Calculated properties

Q: What does r²SCAN give for Y4Al2O9 (P21/c)?
A: The electron occupation of the 4d subshell per yttrium atom is 1.1, the VBM-referenced center of mass of the occupied Y 4d partial DOS is -2.04 eV, the electron occupation of the 3p subshell per aluminum atom is 0.7, the VBM-referenced center of mass of the occupied Al 3p partial DOS is -2.72 eV, the electron occupation of the 2p subshell per oxygen atom is 5.0 and the VBM-referenced center of mass of the occupied O 2p partial DOS is -1.58 eV.

Q: What does r²SCAN give for Zr2V4Sn3C3 (zirconium vanadium tin carbide) (C2/c)?
A: The electron occupation of the 4d subshell per zirconium atom is 3.1, the electron occupation of the 3d subshell per vanadium atom is 3.9, the occupied V 3d band centre relative to EF is -2.25 eV, the electron occupation of the 5s subshell per tin atom is 1.4, the occupied Sn 5s band centre relative to EF is -7.89 eV and the electron occupation of the 5p subshell per tin atom is 2.8.

Task: estimate the r²SCAN result for silver sulfobromide (Ag3SBr) (Cmcm).
Answer: electron occupation of the 4d subshell per silver atom 9.9, VBM-referenced center of mass of the occupied Ag 4d partial DOS -3.23 eV, electron occupation of the 3p subshell per sulfur atom 5.0, VBM-referenced center of mass of the occupied S 3p partial DOS -3.41 eV, electron occupation of the 4p subshell per bromine atom 5.6 and VBM-referenced center of mass of the occupied Br 4p partial DOS -2.88 eV

Task: estimate the r2SCAN+rVV10 result for Ca2BiSb (calcium bismuth antimonide) (R3m).
Answer: electron occupation of the 5p subshell per antimony atom 4.5 and occupied Sb 5p band centre relative to EF -2.47 eV

Task: estimate the r²SCAN result for diiron silicide (Fe2Si) (Cmcm).
Answer: electron occupation of the 3d subshell per iron atom 6.9, occupied Fe 3d band centre relative to EF -2.84 eV, electron occupation of the 3p subshell per silicon atom 3.1 and occupied Si 3p band centre relative to EF -4.93 eV

Q: What does r²SCAN give for Pt6Cu2Al (P42/mnm)?
A: The electron occupation of the 5d subshell per platinum atom is 9.0, the occupied Pt 5d band centre relative to EF is -3.37 eV, the electron occupation of the 3d subshell per copper atom is 9.7, the occupied Cu 3d band centre relative to EF is -2.50 eV, the electron occupation of the 3p subshell per aluminum atom is 2.2 and the occupied Al 3p band centre relative to EF is -4.89 eV.

Task: estimate the r2SCAN+rVV10 result for tetragonal phosphorus(V) chloride.
Answer: electron occupation of the 3p subshell per phosphorus atom 2.1, electron occupation of the 3p subshell per chlorine atom 5.2 and VBM-referenced center of mass of the occupied Cl 3p partial DOS -2.78 eV

Task: estimate the r²SCAN result for HfZn4 (Imma).
Answer: electron occupation of the 5d subshell per hafnium atom 4.1, occupied Hf 5d band centre relative to EF -1.99 eV, electron occupation of the 3d subshell per zinc atom 10 and occupied Zn 3d band centre relative to EF -7.42 eV

Task: estimate the r²SCAN result for LuRuO4 (P21/c).
Answer: electron occupation of the 2p subshell per oxygen atom 4.8 and VBM-referenced center of mass of the occupied O 2p partial DOS -3.14 eV

Q: What does r²SCAN give for Ca2Pt6B (calcium platinum boride) (Fm-3m)?
A: The electron occupation of the 5d subshell per platinum atom is 9.1, the occupied Pt 5d band centre relative to EF is -2.96 eV, the electron occupation of the 2p subshell per boron atom is 2.6 and the occupied B 2p band centre relative to EF is -5.15 eV.

Q: What does r²SCAN give for indium oxide hydroxide (InO(OH)) (Pmn21)?
A: The electron occupation of the 5s subshell per indium atom is 0.6, the VBM-referenced center of mass of the occupied In 5s partial DOS is -4.53 eV, the electron occupation of the 5p subshell per indium atom is 0.7, the VBM-referenced center of mass of the occupied In 5p partial DOS is -2.85 eV, the electron occupation of the 2p subshell per oxygen atom is 4.9 and the VBM-referenced center of mass of the occupied O 2p partial DOS is -2.18 eV.

Task: estimate the r2SCAN+U result for CaZnVF6 (calcium zinc vanadium fluoride) (P-31c).
Answer: electron occupation of the 3d subshell per zinc atom 10, VBM-referenced center of mass of the occupied Zn 3d partial DOS -6.63 eV, electron occupation of the 3d subshell per vanadium atom 3.4, VBM-referenced center of mass of the occupied V 3d partial DOS -0.72 eV, electron occupation of the 2p subshell per fluorine atom 5.7 and VBM-referenced center of mass of the occupied F 2p partial DOS -6.31 eV

Task: estimate the r²SCAN result for Pd3AgAu12 intermetallic (P4/mmm).
Answer: electron occupation of the 4d subshell per palladium atom 9.5, occupied Pd 4d band centre relative to EF -2.03 eV, electron occupation of the 4d subshell per silver atom 9.9, occupied Ag 4d band centre relative to EF -4.52 eV, electron occupation of the 5d subshell per gold atom 9.8 and occupied Au 5d band centre relative to EF -4.13 eV

Task: estimate the r²SCAN result for Lu-123 (Cu3LuBa2O7).
Answer: electron occupation of the 5p subshell per barium atom 5.9, occupied Ba 5p band centre relative to EF -10.93 eV, electron occupation of the 5d subshell per lutetium atom 1.2, occupied Lu 5d band centre relative to EF -3.89 eV, electron occupation of the 4f subshell per lutetium atom 14 and occupied Lu 4f band centre relative to EF -3.01 eV

Task: estimate the r2SCAN+rVV10 result for C12H9ClN4OS (P-1).
Answer: electron occupation of the 2p subshell per nitrogen atom 3.4, VBM-referenced center of mass of the occupied N 2p partial DOS -5.10 eV, electron occupation of the 3p subshell per sulfur atom 4.3, VBM-referenced center of mass of the occupied S 3p partial DOS -1.41 eV, electron occupation of the 3p subshell per chlorine atom 5.1 and VBM-referenced center of mass of the occupied Cl 3p partial DOS -3.94 eV

Task: estimate the r²SCAN result for Ba6RhCuAu2 intermetallic (R3).
Answer: electron occupation of the 5d subshell per gold atom 9.9 and occupied Au 5d band centre relative to EF -4.73 eV

Task: estimate the r²SCAN result for NiPdSi (nickel palladium silicide) (P-62m).
Answer: electron occupation of the 3d subshell per nickel atom 8.9, occupied Ni 3d band centre relative to EF -2.13 eV, electron occupation of the 4d subshell per palladium atom 9.3, occupied Pd 4d band centre relative to EF -3.88 eV, electron occupation of the 3p subshell per silicon atom 2.9 and occupied Si 3p band centre relative to EF -4.52 eV

Task: estimate the r2SCAN+rVV10 result for Bi2AgGeTe4 (P2/m).
Answer: electron occupation of the 4d subshell per silver atom 9.9, occupied Ag 4d band centre relative to EF -4.76 eV, electron occupation of the 6s subshell per bismuth atom 2.0, occupied Bi 6s band centre relative to EF -11.50 eV, electron occupation of the 6p subshell per bismuth atom 2.7 and occupied Bi 6p band centre relative to EF -3.95 eV

Q: What does r2SCAN+rVV10 give for Ba8As5S (I-4)?
A: The electron occupation of the 3p subshell per sulfur atom is 5.4 and the occupied S 3p band centre relative to EF is -2.36 eV.

Task: estimate the r²SCAN result for MoAlGe (molybdenum aluminum germanide) (P3212).
Answer: electron occupation of the 4p subshell per germanium atom 2.7 and occupied Ge 4p band centre relative to EF -3.89 eV

Task: estimate the r2SCAN+rVV10 result for Ba5Sb4 (Cmce).
Answer: electron occupation of the 5p subshell per barium atom 6.0, VBM-referenced center of mass of the occupied Ba 5p partial DOS -13.73 eV, electron occupation of the 5s subshell per antimony atom 1.8, VBM-referenced center of mass of the occupied Sb 5s partial DOS -8.28 eV, electron occupation of the 5p subshell per antimony atom 4.7 and VBM-referenced center of mass of the occupied Sb 5p partial DOS -1.46 eV

Task: estimate the r²SCAN result for LaPd3Sn2 (C2/m).
Answer: electron occupation of the 5d subshell per lanthanum atom 2.1, occupied La 5d band centre relative to EF -2.29 eV, electron occupation of the 4f subshell per lanthanum atom 0.2, occupied La 4f band centre relative to EF -1.75 eV, electron occupation of the 4d subshell per palladium atom 9.3 and occupied Pd 4d band centre relative to EF -3.09 eV

Q: What does r2SCAN+rVV10 give for C7H4N4S (P21/c)?
A: The electron occupation of the 2p subshell per carbon atom is 2.6, the VBM-referenced center of mass of the occupied C 2p partial DOS is -4.93 eV, the electron occupation of the 1s subshell per hydrogen atom is 0.6, the VBM-referenced center of mass of the occupied H 1s partial DOS is -6.65 eV, the electron occupation of the 2p subshell per nitrogen atom is 3.2 and the VBM-referenced center of mass of the occupied N 2p partial DOS is -4.51 eV.

Q: What does r²SCAN give for hexagonal Cu5Yb (P6/mmm)?
A: The electron occupation of the 5d subshell per ytterbium atom is 2.2, the occupied Yb 5d band centre relative to EF is -3.54 eV, the electron occupation of the 4f subshell per ytterbium atom is 13.7, the occupied Yb 4f band centre relative to EF is -0.31 eV, the electron occupation of the 3d subshell per copper atom is 9.8 and the occupied Cu 3d band centre relative to EF is -3.24 eV.